Computed values

## reactant complex of the gas-phase oxidative addition Mo(CH2CHCH2)Cp(CO) + HCl → MoH(CH2CHCH2)CpCl(CO), calculated as a singlet
ωB97X-D3(BJ) results
Cl-H distance (bond that the reaction breaks): 1.29 Å
Cl-H Mayer bond order (bond that the reaction breaks): 0.94
Mo-Cl distance (bond that the reaction forms): 2.57 Å
Mo-Cl Mayer bond order (bond that the reaction forms): 0.41
Mo-H distance (bond that the reaction forms): 3.18 Å
Mo-H Mayer bond order (bond that the reaction forms): 0.00

## reactant complex of the gas-phase oxidative addition Ru(cymene) + HCl → RuH(cymene)Cl, triplet; cymene: p-cymene
ωB97X-D3(BJ) results
Cl-H distance (bond that the reaction breaks): 1.29 Å
Cl-H Mayer bond order (bond that the reaction breaks): 0.94
Ru-Cl distance (bond that the reaction forms): 2.47 Å
Ru-Cl Mayer bond order (bond that the reaction forms): 0.37
Ru-H distance (bond that the reaction forms): 3.12 Å
Ru-H Mayer bond order (bond that the reaction forms): 0.00

## gas-phase CuCl + HCl → CuHCl2 oxidative addition transition state, reaction in the triplet state
ωB97X-D3(BJ) results
Cl-H distance (breaking bond): 1.47 Å
Cl-H Mayer bond order (breaking bond): 0.56
Cu-Cl distance (forming bond): 2.48 Å
Cu-Cl Mayer bond order (forming bond): 0.49
Cu-H distance (forming bond): 1.80 Å
Cu-H Mayer bond order (forming bond): 0.45

## gas-phase oxidative addition Ir(EtCp) + HCl → IrH(EtCp)Cl
ωB97X-D3(BJ) results
Cl-H distance (broken bond, in the product): 2.71 Å
Cl-H Mayer bond order (broken bond, in the product): 0.00
Ir-Cl distance (new bond in the product): 2.27 Å
Ir-Cl Mayer bond order (new bond in the product): 0.91
Ir-H distance (new bond in the product): 1.60 Å
Ir-H Mayer bond order (new bond in the product): 0.94